{"compound": "intermetallic HfZrV4", "space_group": "F-43m", "method": "r2SCAN", "unit cell dimension a [Å]": 7.310}